* monoclinic ZrO2 (P21/c), Co on Zr's site, charge +1, spin 2, about C1 symmetry, nucleus: O with 1 Co at 2.19 Å and 2 Zr at 2.25 to 2.28 Å, 2.19 Å from the atom with the most spin: HSE (remark: a lower, rearranged state exists; the ground state is unsure) ¹⁷O isotropic hyperfine coupling constant -23.2 MHz, axial component of the ¹⁷O hyperfine tensor, (A∥ − A_iso)/2 -30.8 MHz, quadrupolar coupling constant χ of oxygen-17 -14.8 MHz, quadrupolar asymmetry parameter ηQ 0.22, net unpaired spin inside the atomic Voronoi polyhedron 0.966 electrons, integrated s spin density inside the atomic PAW sphere 0.018 electrons
* MgO (Fm-3m), complex of Ti substituting for Mg and F substituting for O, charge 0, spin 3/2, about Cs symmetry, nucleus: O with 6 Mg at 2.09 to 2.11 Å, 3.58 Å from the atom with the most spin: DD-PBE0 on HSE06 geometries ¹⁷O isotropic hyperfine coupling constant -16.2 MHz, axial component of the ¹⁷O hyperfine tensor, (A∥ − A_iso)/2 -1.28 MHz, quadrupolar coupling constant χ of oxygen-17 0.26 MHz, net unpaired spin inside the atomic Voronoi polyhedron 0.033 electrons